Calculated properties

| Formula | Symmetry | System | Method | Remark | Result |
|---|---|---|---|---|---|
| amorphous Hf2Si2O5N2 | - | reaction Si-O + H2O → Si-OH + H-O of one molecule with one Si-O bond, at one 1.59 Å bond picked as typical, with the attacked Si bonded to 4 O, and the leaving O to 1 Si and 1 Hf at an angle of 129° to the bond | r2SCAN+rVV10 | not checked against measurements; a learned potential made the glass; other bonds change too; the search is unsure in glasses with a metal | initial-state energy (molecule next to the bond) referenced to the free gas and the bare glass 0.55 eV |
| gaseous Rh(CO)(PF3)⁺ | - | singlet, cation of: carbonyl(trifluorophosphine)rhodium | ωB97M-V//ωB97X-D3(BJ) | - | electronic energy difference (triplet minus singlet) 0.19 eV |
| Al1 Li2 Pd1 | F-43m | DFT-r2SCAN optimised crystal structure | GGA-PBEsol | - | Sharvin conductance per unit area through the (001) plane 0.936 ×10¹⁵ S/m²; Sharvin conductance per unit area through the (110) plane 0.886 ×10¹⁵ S/m²; Sharvin conductance per unit area through the (111) plane 0.903 ×10¹⁵ S/m² |
| Mo5 Si3 | I4/mcm | off-center substitutional C at the Mo site, Mo-16k site | LAK + defect scattering theory | not checked against measurements | isotropic average of the dilute-limit defect resistivity per at.% 46.4 μΩ cm per at.% |
| rearranged, fluorinated (10-10) surface of wurtzite ZnO with fluorine on it, after adsorbing 6.0 molecules of HF per square nanometer | - | removal of one surface atom as ZnF2(g), periodic surface cell, 1.34 nm² in area | RPBE//r2SCAN+rVV10 | not checked against measurements; a rebuilt layer, which a real surface needn't reach; an upper bound | lowest removal energy found among the sites, with any ligands supplied by the surface 1.47 eV |
| Al7 N8 Sc1 | Cm | substitutional W on the Al site, ordered alloy, 2a site coordinated by 4 N at an average distance of 1.91 Å, under the growth conditions most favorable for this defect, Δμ_W = 0 eV and Δμ_Al = -2.23 eV relative to the elemental phases | r2SCAN with HSE06 band edges | the host itself is unstable; the chemical potentials are unsure; not checked against measurements | energy of formation for net charge +2 with the electron chemical potential at the VBM -2.88 eV; energy of formation for net charge +1 with the electron chemical potential at the VBM -0.30 eV; energy of formation for net charge 0 with the electron chemical potential at the VBM 3.42 eV; energy of formation for net charge -1 with the electron chemical potential at the VBM 7.92 eV; energy of formation for net charge -2 with the electron chemical potential at the VBM 12.78 eV; defect formation enthalpy with the Fermi energy at midgap 2.37 eV |
| amorphous In-Ga-Zn oxide (In:Ga:Zn = 2:1:1) | - | O atom (neighbours Ga at 1.96 Å (which has 4 O), In at 2.12 Å (5 O), Zn at 2.13 Å (4 O), In at 2.16 Å (5 O)), defect-free, quenched sample 2, 1 eV broadening, energy scale calibrated to ZnO's measured peak | r2SCAN with half a core hole | such values missed their lab check; a learned potential made the glass | O K-edge absorption onset at a cross section of 0.25 Mb 531.88 eV; intensity-weighted mean energy of the O K-edge absorption (528–548 eV) 538.78 eV; O K-edge NEXAFS peak position (1st of 4) 533.9 eV; photon energy of O K-edge absorption peak 2 of 4 537.1 eV; position of the 3rd of 4 oxygen K-edge X-ray absorption peaks 538.7 eV; O K-edge NEXAFS peak position (4th of 4) 544.2 eV |
| oxidation of the Si–Sn bond in the SiGeSn cluster model Si(OH)3-SnH3 by HO2⁻ in water | - | stepwise oxidative pathway, 1 M etchant, 3 added explicit waters | PBE0-D3(BJ)/SMD//B3LYP-D4 | this method missed its lab check; the change with temperature is unreliable | log10 of the pseudo-first-order Eyring rate constant per bond in s⁻¹ at 80 °C and 1 mol/L etchant 6.1 |
| perovskite SrTiO3 | - | (111) film clamped to the lattice of SrMoO3, space group Cc, pseudocubic axes a ≤ b ≤ c | GGA-PBEsol | not checked against measurements; functionals give different space groups | unit cell parameter a 3.918 Å; b-axis lattice constant 3.922 Å; c 3.922 Å; volume per formula unit 60.24 Å^3; ⟨B–X–B⟩ angle (B = octahedral cation, X = bridging anion) 170.4 deg; largest absolute difference between a cell angle and 90° 0.9 deg |
| (2×2)-O/Ru(0001) (0.25 ML, hcp hollow) | - | surface O atom (bonded to 3 Ru, and to Ta of the adsorbate; 0.1 Å above the adsorbate-free surface's top heavy atom) beside intact adsorbed TaF5, at a coverage of 0.99/nm² | RPBE ΔSCF on r2SCAN+rVV10 geometries | its lab check passed, but had no case like this | O 1s binding energy (referenced to the Fermi level, calibrated to one measured line) 530.64 eV |
| O2 Si1 | P3121 | α-quartz structure, uniaxial strain perpendicular to the (10-10) plane, in-plane lattice parameters fixed | r²SCAN | past the peak, where the crystal may have given way | length of the most stretched Si–O bond at 37.5% tensile strain 1.938 Å |
| amorphous InGaZnO4 | - | Ga atom (bonded to 5 O; 3.84 Å from the defect) at an O vacancy holding one H (charge +1; as H on metal; the missing O was bonded to 3 In and 1 Zn; nearest metals Zn at 1.8 Å, In at 2.1 Å, In at 2.4 Å, In at 2.5 Å and Ga at 3.6 Å) | LAK on r2SCAN geometries | such values missed their lab check; a learned potential made the glass; the sign means little, as η is near 1 | ⁷¹Ga quadrupolar coupling constant C_Q 15.2 MHz |
| transition state for the insertion reaction SiCl(CH3)3 + SiH2 → CH3Si(CH3)2SiH2Cl in the gas phase | - | singlet PES | ωB97X-D3(BJ) | - | r_Si–Cl (breaking bond) 2.33 Å; Si-Cl Mayer bond order (breaking bond) 0.62; incipient Si–Si bond length 2.65 Å; Mayer bond order (MBO) of the Si–Si bond being formed 0.51; distance between the Si and Cl atoms of the bond being made 2.29 Å; forming-bond Si-Cl Mayer BO 0.66 |
| gas-phase ion-pair formation e⁻ + Te(tBu)2 → Te(tBu)⁻ + tBu⁺ + e⁻ | - | - | r2SCAN-D4//ωB97X-D3(BJ) | not checked against measurements | minimum energy thermochemically required for the reaction at 0 K 6.67 eV |
| (OH + H)/Si(100)-(2×1) (one pair per dimer, all OH on one side of the row) | - | Ta atom (bonded to 5 Cl, and to O of the surface) of intact adsorbed TaCl5, at a coverage of 0.85/nm² | r2SCAN ΔSCF on r2SCAN+rVV10 geometries | not checked against measurements; less sure, as electrons probably drifted into a level that the hole pulls down; less sure for a transition metal in a compound | XPS chemical shift of Ta 4f7/2 vs. Ta bonded to 5 Cl in TaCl5(g) -2.83 eV; final-state relaxation contribution to the Ta 4f7/2 chemical shift from tantalum bonded to 5 chlorine atoms in the free TaCl5 molecule -2.20 eV |
| the aqueous cleavage of the Si-Ge bond of SiH2(GeH3)-GeH3 (a cluster model of SiGe) by water (helped by H3PO4) | - | 3 further explicit waters, etchant at 1 mol/L, direct path with no adduct | ωB97M-V/SMD//B3LYP-D4 | this method missed its lab check | Gibbs energy change ΔG for forming the prereaction complex from the separated reactants at 25 °C 26.3 kJ/mol; ΔG(TS1) vs. separated reactants (Si-O forms, Si-Ge breaks, 25 °C) 133.2 kJ/mol; ΔG‡ of TS2 (3 H transfers) measured from the separated reactants at 25 °C 129.5 kJ/mol; product-complex free energy at 25 °C, referenced to the free reactants -21.5 kJ/mol |